Computed values

aluminum telluride (Al2Te3) (space group C2/m, no. 12) by G0W0 with spin-orbit coupling -> calculated band gap 2.38 eV; vs experiment: Al2Te3 (phase not stated): band gap = 2.4 eV
DyOCl (space group P4/nmm) by G0W0@r2SCAN (remark: 4f levels left out) -> calculated excess of the least direct gap over the band gap by G0W0, before the exciton 0.04 eV
BaNiAl4Si2 (space group R-3m) by r2SCAN -> density 3.65 g/cm³, cohesive energy 4.17 eV/atom, states at Fermi level 0.37 per eV per atom
CsY3Te4 (space group R-3m, no. 166) by r2SCAN+rVV10 -> bulk modulus 41 GPa
TlTaF8 (space group Fmm2, no. 42) by r2SCAN+rVV10 -> net magnetic moment 0.00 μB/atom
MgTa2N4 (space group Fd-3m, no. 227) by HSEsol -> net magnetic moment 0.00 μB/atom
(10-13)-oriented Sc2HfN3 surface (space group P-3m1, no. 164) by r2SCAN+rVV10 -> surface energy 2.22 J/m2
(100)-oriented MgTiN2 surface (space group Fd-3m, no. 227) by r2SCAN -> surface energy 1.21 J/m2